Formula	Space group	Case	Theory	Result
pyrite-type SiN2	-	under uniaxial strain of +2% in the [111] direction	r2SCAN+D3(BJ)	lowest zone-centre optic mode frequency (negative when imaginary) 415.6 cm^-1; mean high-frequency relative permittivity 5.230; directionally averaged long-wavelength refractive index 2.287; optical birefringence (extraordinary minus ordinary) 0.028
GeSi5	Imm2, #44	at 4 GPa	DFT-PBEsol	cell volume per atom 20 Å3/atom
Fe3Ga	Immm	+1% uniaxial strain along [010]	PET-OMat-S (machine-learned potential)	E(ε) − E(0) 0.283 meV per atom; uniaxial stress (tension positive) 0.687 GPa
MgYZnGe2	P3m1, #156	-	r2SCAN+SOC	calculated band gap E_g 0.0 eV